Simulation summary

| Compound | Case | Theory | Remark | Solution energy (taking up rock-salt BaO and giving off monoclinic ZrO2) [eV per Ba] | Change on doping in the vacuum-level step (face near the dopants minus far face) [eV] |
|---|---|---|---|---|---|
| a free-standing (101) film of 6 cation layers cut from tetragonal (P42/nmc) ZrO2 | indexed on a 3.6 × 3.6 × 5.2 Å cell, bare, doped with 1 Ba for Zr and 1 O vacancy per 45 Å² cell, dopants in the outermost cation layer | r2SCAN+rVV10 | not checked against measurements | -1.755 | -1.24 |